Computed values

Compound	Symmetry	Theory	Magnetization M [μB/atom]
CsPdSi	P4/nmm	r2SCAN+rVV10	0.00